DFT results

We ran rev-vdW-DF2 on the surface reaction AlCl3(ads) → AlCl2(ads) + Cl(ads) on Al/Ni-terminated NiAl(110) initially covered with CO at 8.5 per nm² (0.94 nm² cell) (remark: the barrier may be too high, as the path starts above the reactants' lowest state; the saddle has no imaginary mode on a rigid slab) and found that its Al-Cl distance in the transition state (breaking bond) is 2.81 Å, its net Bader charge on the adsorbate in the transition state is 0.07 e and its zero-point correction to the forward barrier is -0.01 eV. When the reaction Al(Me-amd)Cl* → Al(Me-amd)* + Cl* on Al-terminated Ni2Al3(10-11) (Me-amd: N,N'-dimethylacetamidinate) is calculated with rev-vdW-DF2, the Al-Cl distance in the transition state (breaking bond) is 2.52 Å, the magnitude of the transition state's imaginary frequency (rigid slab) is 91 cm-1, the net Bader charge on the adsorbate in the transition state is -2.11 e and the zero-point correction to the forward barrier is -0.03 eV.